First-principles data

Formula; Space group; Case; Functional; Remark; Result; expt.
NiPdPt10; P2/m, monoclinic; -; r2SCAN; -; formation energy 0.00 eV/atom; -
Ir2V3; P4/mmm, tetragonal; -; EV93; -; calculated band gap 0.00 eV; -
Na4O5U; I4/m, tetragonal; +1.5% uniaxial strain parallel to [001]; HSE06; -; calculated band gap 4.12 eV; -
AlAsS2; P2/c, monoclinic; at p = 1.5 GPa; HSE06; -; density of states within about 0.2 eV of the Fermi level 0.115 states/eV per atom; -
NbPtTaTe6; Cm, monoclinic; -; r2SCAN; -; density of states within about 0.2 eV of the Fermi level 0.237 states/eV per atom; -
LuNO2Ti; Imma, orthorhombic; -; B1WC; -; "onset of strong absorption (10 per μm) 2.563 eV; reflectance at 589 nm 25.88 %; refractive index at 589 nm 3.058; extinction coefficient at 589 nm 0.191; refractive index at 193 nm 2.630; extinction coefficient at 193 nm 1.157"; -
Al3NiZr2; R-3m, rhombohedral; -; rVV10; -; formation energy -0.59 eV/atom; -
Pb4SiSn5; Cm, monoclinic; -; HSE06; -; density of states within about 0.2 eV of the Fermi level 0.099 states/eV per atom; -
NbPt; P4/nmm, tetragonal; -; SCAN; -; volume 16.7 Å³/atom; -
Co2NiPd; P2_1/m, monoclinic; -; PBEsol; -; "density of states within about 0.2 eV of the Fermi level 1.111 states/eV per atom; spin polarisation near the Fermi level -73.84 %; shear modulus (Hill average) 96.96 GPa; Young's modulus (Hill average) 253.5 GPa; largest spin moment on one atom 1.790 μB; Poisson's ratio (Hill average) 0.307"; -
alpha-NiS; -; -; r2SCAN; doubtful; mean Fermi velocity 3.511 10⁵ m/s; -
36H-CSi; -; uniaxial ε_[0001] = +4.5%, ε⊥ = 0; HSE06; -; mean electron effective mass 0.56 m_e; unstrained CSi (α, wurtzite, P63mc): electron mass = 0.6 m_e
NiPt5; P4/mmm, tetragonal; ferromagnetic (001) planes stacked antiferromagnetically; HSE06; doubtful: it includes the strain energy of another functional's geometry; energy relative to the ferromagnetic start 92.74 meV per Ni atom; -
C14H18Au2Cl4N2; C2/m, monoclinic; under biaxial strain of +1.5% in the (001) plane, other dimensions fixed; HSE06+D3; -; calculated band gap 2.79 eV; -
Ag7Ni3; C2/m, monoclinic; -; N12; -; volume 15.1 Å³/atom; -
spinel In2NiO4; -; nonmagnetic calculation; r2SCAN; -; calculated band gap 0.00 eV; -